formula; space group; theory; mean distance from the Os site to its 6 nearest neighbours [Å]
AsOsSe; P21/c; hybrid DFT (HSE06); 2.463